Compound & Space group & Functional & Remark & ΔEf [eV per atom] \\
\hline
Hf2PtNiSi4 & Pm & AM05 & - & -0.71 \\
Ti5Sn & Cmmm & HSE & - & -0.20 \\
SnNbSe4 & C2/m & r²SCAN+rVV10 & - & -0.64 \\
ZrMoSi2C4 & P3m1 & r²SCAN & - & 0.10 \\
YRuH6 & C2/m & RPA@r²SCAN & - & -0.10 \\
Ni5Al3 & Cmmm & r²SCAN & - & -0.58 \\
Co6BSnPb & P42/mmc & GGA-PBEsol & - & 0.03 \\
HgPbSe & P3m1 & RPA@r²SCAN & doubtful: it includes the strain energy of another functional's geometry & -0.27 \\
WPd4 & R-3m & PET-OMat-S (machine-learned potential) & - & -0.03 \\
MgNi2Al & P63/mmc & vdW-DF-cx & - & -0.33 \\
Ga2Al3PAs4 & Imm2 & r²SCAN & - & -0.57 \\
Zn3SeTe2 & I-4m2 & PET-MAD-S 1.6 (machine-learned potential) & - & -0.67 \\